First-principles data

We ran SCAN+rVV10 on a neutral Se vacancy (next to 1 Pt and 2 Sn) in a sheet of Sn2PtS4Se2 (27-atom cell, from the pure elements) (remark: doubtful: it includes the strain energy of another functional's geometry) and found that its defect formation enthalpy ΔH_f is 1.82 eV.

When a neutral lead vacancy (site 1 of 7) in triclinic Pb7SSe2Te4 (space group P1) (supercell size: 28 atoms, reference: pure elements) is calculated with LDA, the defect formation enthalpy ΔH_f is 1.76 eV.

When a neutral sulfur-on-platinum antisite defect (site 2 of 2) in trigonal HfSn2Pt2S10 (space group P3m1) (supercell size: 45 atoms, reference: pure elements) is calculated with vdW-DF3-opt2, the defect formation enthalpy ΔH_f is 2.30 eV.

When the neutral selenium self-interstitial in rhombohedral Mg2Cd2SeTe3 (space group R3m) (supercell size: 32 atoms, reference: pure elements) is calculated with N12 (remark: doubtful: it includes the strain energy of another functional's geometry), the defect formation enthalpy ΔH_f is 0.94 eV.